Relaxed structures from a DFT study of Ge on C's site at the Frank partial of interstitial type in C (Fd-3m)

They can include metastable forms and reference structures, such as a clean host or a free molecule. Learned potentials proposed many of the starting structures, and made any amorphous part.

The defect in the dipole's cell (C623Ge), relaxed in r2SCAN:
624
Lattice="13.1884 -13.3421 0.0001 13.2961 13.3421 0.0001 0 0 10.0687" pbc="T T T"
C 16.673 -8.155 0.004
C 16.699 -6.628 0.029
C 12.285 -6.457 0.007
C 9.329 -6.066 0.001
C 13.76 -5.958 0.022
C 9.312 -4.502 0.026
C 13.77 -4.418 0.049
C 10.791 -3.914 0.046
C 15.315 3.924 0.046
C 12.336 4.423 0.05
C 16.794 4.518 0.026
C 12.348 5.961 0.022
C 16.778 6.083 0.001
C 13.824 6.466 0.007
C 9.404 6.624 0.03
C 9.433 8.15 0.002
C 18.179 -6.258 0.051
C 18.201 -4.698 0.068
C 19.672 -4.335 0.071
C 15.263 -3.951 0.066
C 19.71 -2.763 0.084
C 15.283 -2.385 0.098
C 10.781 -2.344 0.079
C 7.781 -1.942 0.083
C 16.781 -1.92 0.127
C 12.288 -1.816 0.087
C 12.3 -0.25 0.114
C 13.803 0.257 0.114
C 13.816 1.824 0.087
C 9.318 1.923 0.127
C 18.318 1.959 0.081
C 10.819 2.389 0.098
C 15.323 2.354 0.079
C 6.369 2.742 0.092
C 10.841 3.953 0.067
C 6.422 4.322 0.072
C 7.897 4.688 0.069
C 7.921 6.25 0.052
C 16.768 -0.299 0.193
C 9.327 0.307 0.192
C 7.852 -0.163 0.295
C 18.235 0.177 0.292
C 5.335 -0.901 1.008
C 20.761 0.947 1.018
Ge 22.188 -0.815 1.078
C 3.881 -0.722 1.073
C 3.869 0.713 1.095
C 22.217 0.901 1.067
C 2.535 1.259 1.143
C 13.001 -12.576 1.157
C 15.849 -10.584 1.205
C 11.585 -10.523 1.189
C 13.008 -10.005 1.204
C 8.636 -8.68 1.218
C 13.015 -8.49 1.233
C 10.094 -8.057 1.23
C 14.475 -8.012 1.248
C 7.134 -6.299 1.24
C 7.115 -4.745 1.244
C 4.123 -3.135 1.19
C 21.946 -3.126 1.239
C 23.499 -2.807 1.216
C 5.552 -2.388 1.183
C 23.801 -1.36 1.163
C 24.912 1.279 1.151
C 20.535 2.428 1.188
C 4.156 3.114 1.224
C 21.988 3.174 1.19
C 18.99 4.768 1.244
C 18.972 6.321 1.24
C 11.636 8.009 1.249
C 16.017 8.077 1.231
C 13.096 8.497 1.234
C 17.474 8.709 1.218
C 13.105 10.013 1.205
C 14.526 10.536 1.19
C 14.501 12.073 1.152
C 13.124 12.585 1.159
C 17.393 -8.728 1.26
C 18.908 -6.857 1.311
C 10.074 -6.529 1.255
C 14.491 -6.489 1.275
C 15.974 -6.059 1.293
C 11.544 -5.959 1.271
C 20.403 -4.945 1.309
C 15.995 -4.509 1.319
C 11.537 -4.414 1.298
C 17.482 -4.097 1.337
C 8.566 -4.032 1.289
C 13.028 -3.894 1.313
C 8.535 -2.416 1.331
C 13.035 -2.339 1.341
C 10.034 -1.83 1.348
C 16.069 1.841 1.348
C 13.07 2.346 1.341
C 17.568 2.432 1.331
C 13.078 3.9 1.314
C 17.539 4.05 1.289
C 8.618 4.092 1.338
C 14.57 4.424 1.299
C 10.107 4.509 1.32
C 5.695 4.933 1.309
C 14.565 5.971 1.271
C 10.13 6.058 1.294
C 11.617 6.49 1.276
C 16.036 6.547 1.255
C 7.193 6.847 1.311
C 8.709 8.72 1.262
C 17.518 -2.5 1.375
C 19.015 -2.104 1.422
C 14.541 -1.842 1.358
C 14.545 -0.269 1.383
C 10.06 -0.233 1.413
C 16.039 0.241 1.414
C 11.556 0.275 1.382
C 11.562 1.848 1.358
C 7.086 2.095 1.422
C 8.583 2.5 1.376
C 18.969 -0.419 1.663
C 7.122 0.436 1.666
C 5.735 -0.066 2.157
C 20.341 0.101 2.189
C 4.638 1.047 2.343
C 13.675 -12.064 2.42
C 3.36 -2.729 2.436
C 3.257 -1.243 2.363
C 1.869 -0.753 2.399
C 24.297 -0.76 2.429
C 1.858 0.756 2.405
C 24.247 0.763 2.397
C 22.856 1.283 2.369
C 22.755 2.77 2.448
C 12.472 12.072 2.449
C 13.713 -10.525 2.457
C 10.869 -10.021 2.457
C 15.155 -10.046 2.469
C 10.841 -8.519 2.484
C 15.192 -8.547 2.501
C 16.673 -8.155 2.521
C 12.288 -7.981 2.497
C 7.867 -6.733 2.5
C 16.698 -6.63 2.547
C 12.285 -6.457 2.524
C 9.329 -6.066 2.519
C 13.76 -5.958 2.54
C 9.312 -4.502 2.544
C 6.38 -4.316 2.491
C 6.323 -2.759 2.478
C 21.198 -2.556 2.537
C 4.864 2.519 2.477
C 19.778 2.79 2.482
C 19.724 4.343 2.493
C 16.794 4.518 2.544
C 21.187 5.076 2.486
C 12.348 5.961 2.541
C 16.778 6.083 2.519
C 13.825 6.466 2.525
C 9.404 6.623 2.549
C 18.239 6.755 2.499
C 13.824 7.992 2.499
C 9.432 8.149 2.527
C 18.217 8.291 2.485
C 10.922 8.534 2.512
C 15.272 8.537 2.484
C 10.968 10.024 2.485
C 15.246 10.041 2.455
C 12.409 10.527 2.469
C 18.178 -6.26 2.569
C 18.198 -4.703 2.587
C 13.77 -4.418 2.567
C 19.667 -4.343 2.589
C 15.264 -3.951 2.584
C 10.791 -3.914 2.563
C 19.709 -2.78 2.617
C 15.284 -2.385 2.615
C 10.781 -2.344 2.596
C 7.781 -1.942 2.6
C 16.784 -1.92 2.645
C 12.288 -1.816 2.605
C 21.317 -1.086 2.573
C 12.3 -0.25 2.631
C 13.802 0.257 2.632
C 13.816 1.824 2.605
C 9.318 1.923 2.645
C 18.32 1.962 2.601
C 10.819 2.389 2.615
C 15.323 2.354 2.597
C 6.369 2.742 2.609
C 15.315 3.925 2.563
C 10.841 3.953 2.584
C 6.422 4.321 2.59
C 12.336 4.423 2.567
C 7.897 4.688 2.587
C 7.921 6.25 2.57
C 16.772 -0.301 2.711
C 9.327 0.307 2.709
C 7.852 -0.162 2.812
C 18.244 0.169 2.814
C 5.335 -0.901 3.525
C 20.765 0.933 3.537
C 3.882 -0.722 3.591
C 3.87 0.713 3.612
C 22.223 0.739 3.594
C 13.003 -12.575 3.677
C 15.85 -10.584 3.722
C 11.589 -10.524 3.707
C 13.01 -10.005 3.722
C 8.634 -8.684 3.738
C 10.093 -8.06 3.749
C 4.124 -3.135 3.708
C 23.443 -2.761 3.725
C 5.552 -2.388 3.7
C 23.571 -1.259 3.668
C 22.225 -0.705 3.67
C 2.535 1.259 3.661
C 24.915 1.278 3.668
C 20.556 2.417 3.704
C 4.157 3.114 3.741
C 21.987 3.164 3.712
C 16.018 8.077 3.749
C 17.474 8.71 3.736
C 13.107 10.009 3.727
C 14.528 10.535 3.711
C 14.507 12.072 3.677
C 13.133 12.584 3.688
C 17.393 -8.727 3.778
C 13.015 -8.49 3.75
C 14.475 -8.011 3.765
C 18.908 -6.856 3.83
C 10.073 -6.531 3.773
C 14.491 -6.489 3.793
C 7.134 -6.298 3.758
C 15.975 -6.059 3.81
C 11.543 -5.96 3.788
C 20.404 -4.944 3.829
C 7.115 -4.745 3.762
C 15.996 -4.509 3.837
C 11.537 -4.414 3.816
C 8.566 -4.032 3.807
C 13.028 -3.894 3.831
C 21.941 -3.13 3.762
C 8.535 -2.416 3.848
C 17.569 2.432 3.849
C 13.078 3.9 3.831
C 17.539 4.05 3.807
C 14.57 4.424 3.816
C 10.107 4.508 3.838
C 18.99 4.769 3.763
C 5.696 4.934 3.827
C 14.565 5.97 3.789
C 10.13 6.056 3.812
C 18.972 6.322 3.759
C 11.617 6.488 3.796
C 16.036 6.547 3.773
C 7.193 6.847 3.83
C 11.636 8.007 3.771
C 13.097 8.495 3.754
C 8.71 8.716 3.787
C 17.482 -4.096 3.855
C 17.517 -2.5 3.896
C 13.035 -2.339 3.858
C 19.011 -2.104 3.942
C 10.034 -1.83 3.865
C 14.542 -1.842 3.875
C 14.546 -0.269 3.9
C 10.06 -0.233 3.93
C 16.041 0.241 3.93
C 11.556 0.275 3.899
C 11.562 1.848 3.875
C 16.07 1.84 3.865
C 7.086 2.095 3.939
C 13.07 2.346 3.859
C 8.583 2.5 3.893
C 8.619 4.091 3.855
C 18.982 -0.43 4.185
C 7.123 0.436 4.183
C 5.736 -0.066 4.674
C 20.37 0.087 4.685
C 13.676 -12.063 4.938
C 3.259 -1.243 4.882
C 21.478 -1.034 4.899
C 1.871 -0.753 4.918
C 24.257 -0.75 4.923
C 1.859 0.756 4.923
C 24.246 0.763 4.913
C 4.639 1.048 4.86
C 22.856 1.261 4.878
C 12.442 12.071 4.94
C 13.715 -10.524 4.975
C 10.868 -10.028 4.971
C 15.157 -10.045 4.987
C 10.838 -8.524 5
C 15.193 -8.546 5.018
C 16.675 -8.153 5.039
C 12.287 -7.984 5.014
C 7.867 -6.733 5.017
C 12.284 -6.458 5.041
C 9.329 -6.066 5.036
C 6.38 -4.315 5.008
C 6.324 -2.759 4.995
C 3.36 -2.729 4.954
C 21.244 -2.514 5.006
C 4.864 2.519 4.994
C 22.752 2.749 4.952
C 19.784 2.785 4.995
C 19.726 4.34 5.009
C 21.186 5.075 5.003
C 16.778 6.083 5.036
C 13.825 6.466 5.043
C 18.239 6.756 5.017
C 13.824 7.991 5.016
C 9.432 8.148 5.043
C 18.217 8.291 5.002
C 10.915 8.546 5.021
C 15.273 8.536 5.002
C 10.952 10.048 4.989
C 15.246 10.04 4.973
C 12.397 10.531 4.976
C 16.701 -6.626 5.064
C 18.183 -6.254 5.087
C 13.76 -5.958 5.057
C 18.206 -4.69 5.104
C 9.312 -4.502 5.061
C 13.769 -4.418 5.084
C 19.682 -4.324 5.108
C 15.263 -3.951 5.101
C 10.79 -3.914 5.08
C 19.734 -2.741 5.129
C 15.283 -2.385 5.132
C 10.781 -2.345 5.113
C 7.781 -1.941 5.117
C 12.288 -1.816 5.121
C 12.299 -0.25 5.148
C 13.802 0.256 5.148
C 13.816 1.823 5.122
C 18.323 1.96 5.116
C 10.819 2.389 5.132
C 15.323 2.354 5.113
C 6.37 2.742 5.126
C 15.315 3.924 5.08
C 10.841 3.953 5.102
C 6.422 4.322 5.107
C 12.336 4.422 5.085
C 16.794 4.518 5.061
C 7.897 4.688 5.105
C 12.348 5.961 5.058
C 7.921 6.25 5.088
C 9.405 6.622 5.067
C 16.782 -1.92 5.162
C 16.774 -0.301 5.225
C 9.327 0.307 5.226
C 9.318 1.923 5.162
C 7.853 -0.162 5.329
C 18.25 0.167 5.328
C 5.337 -0.9 6.042
C 20.771 0.92 6.034
C 3.885 -0.722 6.108
C 22.243 -0.699 6.125
C 3.871 0.714 6.129
C 22.23 0.74 6.104
C 12.999 -12.576 6.192
C 15.851 -10.583 6.239
C 11.588 -10.526 6.223
C 13.01 -10.005 6.238
C 4.125 -3.135 6.225
C 23.447 -2.754 6.24
C 5.553 -2.388 6.217
C 23.578 -1.252 6.178
C 2.537 1.26 6.178
C 24.913 1.279 6.185
C 20.556 2.41 6.214
C 21.986 3.155 6.222
C 13.101 10.012 6.239
C 14.524 10.536 6.225
C 14.497 12.072 6.186
C 13.114 12.584 6.193
C 8.634 -8.689 6.251
C 17.394 -8.726 6.295
C 13.015 -8.491 6.267
C 10.092 -8.062 6.264
C 14.475 -8.011 6.282
C 18.91 -6.853 6.346
C 10.072 -6.532 6.289
C 14.492 -6.489 6.31
C 7.134 -6.297 6.275
C 15.976 -6.057 6.327
C 11.543 -5.961 6.305
C 20.409 -4.937 6.344
C 7.115 -4.744 6.278
C 11.536 -4.415 6.333
C 8.566 -4.032 6.323
C 13.028 -3.894 6.347
C 21.95 -3.115 6.258
C 4.157 3.115 6.259
C 13.078 3.899 6.348
C 17.539 4.049 6.323
C 14.57 4.423 6.333
C 18.99 4.768 6.278
C 5.697 4.935 6.344
C 14.565 5.97 6.306
C 10.13 6.056 6.328
C 18.972 6.321 6.275
C 11.615 6.491 6.311
C 16.036 6.546 6.29
C 7.195 6.851 6.346
C 11.633 8.014 6.283
C 16.018 8.077 6.265
C 13.094 8.497 6.268
C 8.712 8.724 6.295
C 17.474 8.709 6.253
C 15.997 -4.507 6.354
C 17.485 -4.092 6.371
C 17.518 -2.498 6.409
C 8.535 -2.416 6.365
C 13.034 -2.339 6.375
C 10.034 -1.83 6.382
C 14.54 -1.843 6.391
C 14.545 -0.269 6.415
C 10.06 -0.233 6.447
C 16.039 0.24 6.445
C 11.556 0.275 6.416
C 11.562 1.847 6.392
C 16.069 1.84 6.381
C 13.07 2.345 6.375
C 17.569 2.431 6.364
C 8.583 2.5 6.41
C 8.619 4.091 6.372
C 10.108 4.507 6.354
C 19.015 -2.093 6.454
C 7.086 2.095 6.457
C 18.977 -0.425 6.695
C 7.123 0.437 6.7
C 5.736 -0.066 7.192
C 20.367 0.082 7.173
C 21.477 -1.035 7.332
C 3.258 -1.242 7.395
C 1.871 -0.753 7.428
C 24.255 -0.749 7.44
C 1.859 0.757 7.438
C 24.244 0.764 7.432
C 4.639 1.048 7.377
C 22.853 1.262 7.392
C 13.676 -12.063 7.453
C 13.715 -10.524 7.49
C 10.867 -10.028 7.486
C 15.157 -10.045 7.503
C 10.838 -8.524 7.516
C 15.193 -8.546 7.535
C 12.287 -7.984 7.531
C 7.866 -6.733 7.532
C 6.38 -4.316 7.525
C 6.324 -2.759 7.512
C 3.36 -2.729 7.469
C 21.244 -2.514 7.496
C 4.864 2.519 7.511
C 22.751 2.749 7.465
C 19.782 2.784 7.508
C 19.725 4.339 7.522
C 21.186 5.076 7.516
C 18.239 6.756 7.533
C 13.823 7.991 7.531
C 18.217 8.291 7.519
C 10.915 8.547 7.535
C 15.273 8.536 7.517
C 10.952 10.049 7.505
C 15.246 10.04 7.488
C 12.397 10.531 7.492
C 12.44 12.071 7.453
C 16.675 -8.153 7.556
C 16.701 -6.626 7.581
C 12.284 -6.458 7.558
C 18.183 -6.254 7.603
C 9.329 -6.066 7.552
C 13.76 -5.958 7.573
C 18.206 -4.689 7.62
C 9.312 -4.502 7.578
C 13.769 -4.418 7.601
C 19.682 -4.323 7.622
C 15.263 -3.951 7.618
C 10.79 -3.914 7.597
C 19.733 -2.738 7.638
C 15.282 -2.385 7.648
C 10.781 -2.345 7.63
C 7.781 -1.941 7.635
C 12.288 -1.816 7.639
C 13.816 1.823 7.639
C 18.32 1.959 7.632
C 10.819 2.389 7.649
C 15.323 2.354 7.63
C 6.37 2.743 7.643
C 15.315 3.924 7.597
C 10.841 3.953 7.619
C 6.422 4.322 7.624
C 12.336 4.422 7.601
C 16.794 4.518 7.578
C 7.897 4.689 7.621
C 12.348 5.961 7.573
C 16.778 6.083 7.553
C 7.922 6.251 7.603
C 13.825 6.466 7.558
C 9.405 6.623 7.581
C 9.432 8.148 7.554
C 16.779 -1.921 7.676
C 16.769 -0.3 7.738
C 12.3 -0.25 7.665
C 9.327 0.307 7.743
C 13.802 0.257 7.665
C 9.318 1.923 7.679
C 7.852 -0.163 7.847
C 18.237 0.169 7.839
C 20.758 0.924 8.533
C 5.335 -0.901 8.559
C 3.882 -0.722 8.624
C 22.222 -0.703 8.579
C 3.87 0.713 8.646
C 22.217 0.74 8.612
C 13.003 -12.575 8.706
C 11.59 -10.524 8.739
C 4.123 -3.135 8.741
C 5.552 -2.388 8.734
C 23.567 -1.257 8.692
C 2.535 1.26 8.694
C 24.915 1.278 8.703
C 20.553 2.412 8.727
C 21.985 3.165 8.731
C 14.527 10.535 8.739
C 14.506 12.072 8.696
C 13.131 12.584 8.698
C 15.85 -10.584 8.756
C 13.01 -10.005 8.754
C 8.632 -8.683 8.764
C 17.394 -8.727 8.812
C 13.015 -8.49 8.784
C 10.092 -8.059 8.78
C 14.475 -8.011 8.799
C 10.073 -6.53 8.806
C 14.491 -6.489 8.827
C 7.134 -6.298 8.791
C 15.974 -6.058 8.844
C 11.543 -5.96 8.822
C 7.115 -4.745 8.795
C 11.537 -4.414 8.85
C 8.566 -4.032 8.84
C 21.946 -3.128 8.76
C 23.443 -2.759 8.759
C 4.157 3.115 8.776
C 17.539 4.049 8.84
C 14.57 4.424 8.85
C 18.99 4.768 8.794
C 14.565 5.97 8.823
C 10.13 6.057 8.844
C 18.972 6.321 8.791
C 11.617 6.488 8.825
C 16.036 6.546 8.807
C 11.636 8.007 8.796
C 16.018 8.077 8.782
C 13.097 8.495 8.783
C 8.712 8.717 8.806
C 17.474 8.709 8.77
C 13.106 10.01 8.753
C 18.909 -6.854 8.863
C 20.406 -4.941 8.858
C 15.995 -4.509 8.87
C 17.481 -4.095 8.887
C 13.028 -3.894 8.865
C 17.511 -2.501 8.923
C 8.535 -2.416 8.883
C 13.034 -2.339 8.893
C 10.034 -1.83 8.899
C 14.541 -1.842 8.909
C 14.545 -0.269 8.933
C 11.556 0.275 8.934
C 11.562 1.848 8.909
C 16.069 1.84 8.898
C 13.07 2.345 8.893
C 17.568 2.431 8.881
C 8.583 2.5 8.927
C 13.078 3.9 8.865
C 8.619 4.092 8.889
C 10.107 4.508 8.871
C 5.696 4.934 8.86
C 7.193 6.849 8.862
C 18.996 -2.097 8.965
C 10.06 -0.233 8.964
C 16.039 0.241 8.962
C 7.086 2.095 8.974
C 18.938 -0.413 9.193
C 7.122 0.436 9.217
C 20.316 0.075 9.635
C 21.302 -1.075 9.652
C 5.735 -0.066 9.708
C 3.256 -1.242 9.914
C 1.869 -0.753 9.947
C 24.293 -0.76 9.945
C 24.245 0.765 9.95
C 4.638 1.047 9.894
C 22.856 1.295 9.896
C 12.47 12.072 9.947
C 13.675 -12.064 9.97
C 13.713 -10.525 10.008
C 10.871 -10.018 10
C 15.156 -10.046 10.021
C 10.842 -8.517 10.033
C 12.288 -7.981 10.048
C 7.867 -6.733 10.049
C 6.38 -4.316 10.042
C 6.323 -2.759 10.029
C 3.36 -2.729 9.986
C 21.196 -2.537 9.971
C 1.858 0.756 9.955
C 4.864 2.519 10.028
C 19.778 2.785 10.026
C 22.758 2.777 9.966
C 19.725 4.341 10.039
C 21.186 5.075 10.034
C 13.823 7.992 10.049
C 18.217 8.291 10.036
C 10.921 8.535 10.046
C 15.272 8.537 10.035
C 10.965 10.026 10.014
C 15.246 10.041 10.005
C 12.407 10.527 10.001
C 15.192 -8.547 10.052
C 18.239 6.755 10.05
